DFT results

PBEsol predicts that CdHg₅Se₂Te₄ (Cm) (under 2 GPa pressure) has a theoretical bandgap energy of 0.00 eV.
MACE-MPA-0 (machine-learned potential) predicts that La₂Ni₂AsP (P6̄m2) (remark: without LO-TO splitting) has a maximum zone-center phonon frequency (no LO-TO splitting) of 255 cm^-1.
PBEsol gives Rh₄Ni₂AlIn₅ (I4/mmm) a ΔHf of -0.40 eV atom⁻¹.
PBEsol predicts that MgCN2 (R-3m) (+1% biaxial strain in the (0001) plane) has a mean atomic volume of 11.0 Å^3/atom.